## ZrZn6 (Fm-3m)
r2SCAN results
remark: doubtful
density of states within about 0.2 eV of the Fermi level: 0.722 states/eV per atom